Simulation summary

r2SCAN+SOC gives a (11-20)-oriented Hg2NaKBr6 surface in R-3, No. 148 (10.7 Å film) (remark: doubtful: it includes the strain energy of another functional's geometry) a surface energy σ of 0.08 J/m².
DFT-PBEsol gives Cd4SnS3Te2 in R3m an incompressibility of 67 GPa.
DFT-PBEsol gives a neutral Ni-on-Pt antisite in YPt2Ni3 in P6/mmm (36-atom cell) (remark: doubtful) a net spin magnetisation per cell of 4.174 Bohr magnetons.
DFT-r2SCAN predicts that Au4La in I4/mmm, No. 139 has a V/N of 21.7 Å3/atom.
rVV10 predicts that a 2D sheet of FeTaTe2 in P3m1, No. 156 (2 layers) has a density of states within about 0.2 eV of the Fermi energy of 0.496 states/eV per atom, a spin polarization ratio near the Fermi energy of -66.29 % and a maximum spin magnetic moment on a single atom of 0.993 Bohr magnetons.
MACE-MPA-0 (machine-learned potential) predicts that a (100)-oriented Ac2MgO4 surface in I4/mmm, No. 139 (7.9 Å film) has a surface energy σ of 0.92 J/m².
DFT-HSE06 gives a slab cut parallel to the (10-10) plane of Sc2MgB6 (about 14 Å thick ({11-20} on the underlying hexagonal axes), with Y for the outermost Sc) a density of states within about 0.2 eV of the Fermi energy of 0.172 states/eV per atom.
MS0 gives the (001) surface of TlO4Br in Pnma (7.6 Å film) an E_vac − E_CBM of 3.89 eV.
rev-vdW-DF2 gives Mg2B in P-3m1, No. 164 (remark: doubtful: it includes the strain energy of another functional's geometry) an E_f of -0.05 eV per atom.
r2SCAN+D3(BJ) gives neutral V(Ti) in PtTiS3Se in Cm, No. 8 (36-atom cell) a theoretical largest spacing between adjacent energy levels near the Fermi level of 0.475 eV and a theoretical HOMO-LUMO energy gap ΔEHL of 0.219 eV.
DFT-r2SCAN gives neutral Pd(Sr) (20-fold site) in ZnPd2Sr in C2/m, No. 12 (36-atom cell) a mean radial shift ⟨Δr⟩ of the defect's first neighbours (negative if inward) of -0.089 Å and a largest displacement magnitude among host-lattice atoms of 0.403 Å.
AM05 gives a (100)-oriented AlGa2Ru3 surface in Cmmm, No. 65 (8.4 Å film) a density of states within about 0.2 eV of the Fermi energy of 0.989 states/eV per atom.
OFR2 gives Te(Cl) (6-fold site) in LiCsCl2 in P4/nmm, No. 129 (1 in 16) a net spin magnetisation per cell of 1.001 Bohr magnetons and a maximum spin magnetic moment on a single atom of 0.416 Bohr magnetons.
DFT-HSE06 gives the (10-11) surface of WPd4 in R-3m (9.5 Å film) a work function of 4.66 eV.
HSE12s predicts that the (100) surface of MgZrRh in P4/nmm (13.0 Å film) (remark: doubtful: it includes the strain energy of another functional's geometry) has a surface energy σ of 1.83 J/m².
DFT-PBEsol predicts that Ge(Au) in face-centered cubic gold (1 in 27) (remark: doubtful) has a density of states within about 0.4 eV of the Fermi energy of 0.279 states/eV per atom.
DFT-PBEsol predicts that neutral V(Mo) (site 2 of 2) in Mo3Nb2N5 in P-6m2, No. 187 (40-atom cell) has a density of states within about 0.4 eV of the Fermi energy of 0.417 states/eV per atom.
DFT-r2SCAN predicts that a (100)-oriented Pt2Th surface in I4/mmm, No. 139 (6.2 Å film) has a work function of 3.84 eV.
DFT-HSE06 gives the (001) surface of CoCu2Al8 in C2/m (14.9 Å film) (remark: doubtful: it includes the strain energy of another functional's geometry) a surface energy σ of 1.13 J/m².
DFT-HSE06 predicts that Cd2Sn4Te5S in Cmmm, No. 65 has an E_f of -0.31 eV per atom.
BLYP predicts that zinc tantalate in P42/mnm, No. 136 has a theoretical largest spacing between adjacent energy levels near the Fermi level of 2.817 eV and a theoretical HOMO-LUMO energy gap ΔEHL of 2.817 eV. When ZnTa2O6 (Pbcn) is measured, the band gap is 4.36 eV.
DFT-HSE06 predicts that the (100) surface of Ag2GeSTe2 in Cmc21 (19.5 Å film) has a theoretical electronic band gap of 1.03 eV.
r2SCAN+D3(BJ) gives Br(Se) (site 2 of 2) in Zn8S5Se3 in Pmm2, No. 25 (1 in 6) an energy of substitution of 1.94 eV.
PET-OMAD-S (machine-learned potential) gives Br substituting for S (next to 1 Ag, 2 In and 1 Sn) in AgIn3Sn2S8 in R3m (1 in 16) an energy of substitution of -0.46 eV.
DFT (LDA) predicts that Ga(Cd) in CdCs2S2 in Ibam, No. 72 (1 in 6) (remark: doubtful: the moment doesn't fit the electron count, so bands are partly filled on this k-mesh) has a net spin magnetisation per cell of 0.875 Bohr magnetons and a maximum spin magnetic moment on a single atom of 0.310 Bohr magnetons.
DFT-PBEsol predicts that P(S) (4-fold site) in trivanadium tetrasulfide in P63/m, No. 176 (1 in 16) has a density of states within about 0.4 eV of the Fermi energy of 0.582 states/eV per atom.
DFT (LDA) predicts that neutral V(Pd) (site 2 of 2) in AuPd3Te8 in C2/m, No. 12 (36-atom cell, from the pure elements) (remark: doubtful: it includes the strain energy of another functional's geometry) has a formation enthalpy of 1.69 eV.
PET-MAD-S 1.6 (machine-learned potential) gives a neutral Ge vacancy in Zr4InGe in P4/mcc (24-atom cell, from the pure elements) a formation enthalpy of 3.09 eV.
DFT-r2SCAN predicts that Sb(Se) (next to 4 Hg) in Hg3MgSe2Te2 in Pmm2, No. 25 (1 in 8) has an energy of substitution of 1.21 eV.
SevenNet-l3i5+D3(BJ) (machine-learned potential) predicts that a neutral Se-on-Te antisite (site 6 of 8) in Bi4Sb2SeTe8 in P3m1 (45-atom cell, from the pure elements) has a formation enthalpy of -0.20 eV.
DFT-PBEsol predicts that neutral V(Pd) in SnPdU in P63/mmc, No. 194 (36-atom cell) has a mean radial shift ⟨Δr⟩ of the defect's first neighbours (negative if inward) of -0.013 Å and a largest displacement magnitude among host-lattice atoms of 0.051 Å.
DFT-HSE06 gives neutral S(i) in MgBaSiS4 in P21/m, No. 11 (28-atom cell) a largest displacement magnitude among host-lattice atoms of 1.240 Å.